Computed values

loss of one H atom from adsorbed CH2CH2OH to the Rh(111) surface, leaving CH2CHOH* and H* by harmonic transition-state theory on optB88-vdW//rev-vdW-DF2 (remark: the same calculation in rev-vdW-DF2 missed its lab check on barriers) -> log10 k_fwd (s⁻¹) at 200 °C 7.4, log10 k_fwd (s⁻¹) at 300 °C 8.4, log10 k_fwd (s⁻¹) at 400 °C 9.1, lg(k_rev/s⁻¹) at 300 °C, site-normalised, unit coverages 5.7
OH-terminated amorphous SiO2 (4.1 OH nm⁻²), reaction O-H* + HfCl4 → O-HfCl3* + HCl at a full inhibitor layer of butylphosphonic acid (bound by BuPO3H2 + OH* → PC4H10O3* + H2O; 3.4 per nm²), supercell area of 1.45 nm² by r2SCAN+rVV10 (remark: an unconfirmed saddle; one patch of a glass that a learned potential made; the slab has a lower form) -> Bader net atomic charge of the reacting O at the saddle point -1.53 e, Bader net atomic charge of the reacting H at the saddle point 0.46 e, Bader net atomic charge of the reacting Hf at the saddle point 2.56 e, Bader net atomic charge of the reacting Cl at the saddle point -0.45 e